Simulation summary

* CdCl2 [R-3m, no. 166]: r2SCAN+rVV10 Pugh's ratio B/G 2.04, speed of longitudinal sound waves 3.09 km s⁻¹, S-wave velocity VS 1.68 km s⁻¹, average elastic wave velocity vm 1.88 km s⁻¹, Debye characteristic temperature 192 K, minimum phonon thermal conductivity 0.42 W/(m K)